Computed values

trigonal SnSi₅ (No. 156) by GGA-PBEsol → theoretical density 3.233 g/cm^3, nearest-neighbor distance averaged over all atoms 2.384 Å, lattice parameter a 3.966 Å, lattice parameter c 9.769 Å, ⟨d_NN⟩ (Sn site, 4-fold coordination) 2.527 Å
tetragonal magnesium chloride (No. 115) by PBE+D3(BJ) → theoretical density 2.014 g/cm^3, nearest-neighbor distance averaged over all atoms 2.352 Å, lattice parameter a 3.851 Å, lattice parameter c 5.293 Å, shortest interatomic distance involving Mg 2.352 Å [experimental value: MgCl2 (hexagonal, R-3m): density 2.333 g/cm³ (calculated from X-ray cell)]
orthorhombic HfW₃Si₈ (No. 65) by GGA-PBEsol → theoretical density 9.492 g/cm^3, nearest-neighbor distance averaged over all atoms 2.624 Å, lattice parameter a 4.590 Å, b 7.963 Å, lattice parameter c 9.139 Å, ⟨d_NN⟩ (Hf site, 10-fold coordination) 2.660 Å
tetragonal LaCoPdSi₂ (No. 119) by GGA-PBEsol → theoretical density 7.128 g/cm^3, nearest-neighbor distance averaged over all atoms 2.549 Å, lattice parameter a 4.110 Å, lattice parameter c 9.939 Å, ⟨d_NN⟩ (Pd site, 4-fold coordination) 2.394 Å
PbSnS2 (R-3m) by GGA-PBEsol → theoretical density 6.587 g/cm^3, nearest-neighbor distance averaged over all atoms 2.891 Å, lattice parameter a 4.110 Å, lattice parameter c 20.16 Å, ⟨d_NN⟩ (S site, 6-fold coordination) 2.908 Å [experimental value: PbSnS2 (teallite, Pnma): density 6.4 g/cm³]
tetragonal potassium tetrafluoroiodate (No. 140) by r²SCAN → theoretical density 3.560 g/cm^3, lattice parameter a 6.308 Å
cubic Mo₆PtAl (No. 200), -3% [110] uniaxial strain by GGA-PBEsol → theoretical density 11.10 g/cm^3, nearest-neighbor distance averaged over all atoms 2.492 Å, minimum first-shell distance around Mo 2.408 Å, maximum first-shell Mo–neighbour separation r_max 3.074 Å, average Poisson strain 0.973 %
tetragonal Sc₂GaN₃ (No. 139) by DFT-LDA → theoretical density 5.344 g/cm^3, nearest-neighbor distance averaged over all atoms 2.137 Å, lattice parameter a 3.099 Å, lattice parameter c 13.05 Å, ⟨d_NN⟩ (Ga site, 6-fold coordination) 2.174 Å
orthorhombic CdZnTeSe (No. 24) by GGA-PBE → theoretical density 5.438 g/cm^3, nearest-neighbor distance averaged over all atoms 2.599 Å, lattice parameter a 6.141 Å, b 6.152 Å, lattice parameter c 12.43 Å, ⟨d_NN⟩ (Te site, 4-fold coordination) 2.752 Å
tetragonal CuSr₂CBr (No. 123) by GGA-PBE → theoretical density 4.678 g/cm^3, nearest-neighbor distance averaged over all atoms 2.545 Å, lattice parameter a 5.555 Å, lattice parameter c 3.805 Å, ⟨d_NN⟩ (Cu site, 2-fold coordination) 1.902 Å
ilmenite-type zinc metastannate (No. 148) by DFT-LDA → theoretical density 6.938 g/cm^3, nearest-neighbor distance averaged over all atoms 2.011 Å, lattice parameter a 5.269 Å, lattice parameter c 13.86 Å, ⟨d_NN⟩ (Zn site, 6-fold coordination) 2.128 Å [experimental value: a = 5.284, c = 14.091 Å (ilmenite, powder X-ray diffraction)]
tetragonal Mn₂GaAlSn₂ (No. 99), opposite spins on successive (100) layers by GGA-PBE → theoretical density 6.689 g/cm^3, nearest-neighbor distance averaged over all atoms 2.687 Å